Computed values

| Compound | Symmetry | Case | Functional | Remark | Ballistic conductance per width (Fermi level shifted by -0.2 eV) [G₀/nm] | Ballistic conductance per width (Fermi level shifted by -0.1 eV) [G₀/nm] | Ballistic conductance per width (Fermi level shifted by +0.1 eV) [G₀/nm] | Ballistic conductance per width (Fermi level shifted by +0.2 eV) [G₀/nm] |
|---|---|---|---|---|---|---|---|---|
| Mo | No. 229 | freestanding 4.01-nm-thick (110)-oriented thin film, [001] transport, 18 ML slab, 300 K | PBEsol + non-self-consistent spin-orbit coupling on rescaled r²SCAN geometries | not checked against measurements | 63.1 | 63.4 | 69.3 | 75.2 |